Calculated properties

W2CoPt [I4/mmm], (100) surface, 3.8 Å film by HSE03+SOC -> density of states within about 0.2 eV of the Fermi level 0.725 states/eV per atom
PdCuIn4 [I422] by r²SCAN (remark: doubtful) -> density of states within about 0.2 eV of the Fermi level 0.371 states/eV per atom
NpAs$_{2}$ [#129], (100)-oriented surface, 9.8 Å thick layer by DFT-LDA -> density of states within about 0.2 eV of the Fermi level 2.809 states/eV per atom, spin polarisation near the Fermi level 86.41 %, largest spin moment on one atom 3.381 μB
Ca$_{5}$PdAu$_{4}$ [#123], (110)-oriented surface, 5.0 Å thick layer by r²SCAN -> density of states within about 0.2 eV of the Fermi level 0.611 states/eV per atom
La$_{2}$NiCuGe$_{2}$ [#187] by DFT-LDA -> density of states within about 0.2 eV of the Fermi level 0.566 states/eV per atom
TiIrCoSi [F-43m], (110) surface, 4.2 Å film by r2SCAN+SOC (remark: not the ground state) -> density of states within about 0.2 eV of the Fermi level 0.596 states/eV per atom, largest spin moment on one atom 1.231 μB, largest orbital moment on one atom, in size 0.044 μB
RuAl$_{6}$Si$_{2}$ [#189], (10$\bar{1}$0)-oriented surface, 17.5 Å thick layer by GGA-PBEsol -> density of states within about 0.2 eV of the Fermi level 0.262 states/eV per atom
Rh$_{2}$In$_{2}$Sn [#127] by GGA-PBEsol -> density of states within about 0.2 eV of the Fermi level 0.454 states/eV per atom
Li$_{2}$MgIn [#225], (110)-oriented surface, 9.4 Å thick layer by HSE12s+SOC -> density of states within about 0.2 eV of the Fermi level 0.405 states/eV per atom
Mg$_{4}$Sc$_{3}$Ag [#123], (110)-oriented surface, 12.3 Å thick layer by r²SCAN -> density of states within about 0.2 eV of the Fermi level 0.918 states/eV per atom
Sc$_{2}$Ni$_{6}$Si [#12] by r2SCAN+rVV10 -> density of states within about 0.2 eV of the Fermi level 0.533 states/eV per atom
TiPt$_{7}$ [#139], (100)-oriented surface, 9.7 Å thick layer by SG4 -> density of states within about 0.2 eV of the Fermi level 0.889 states/eV per atom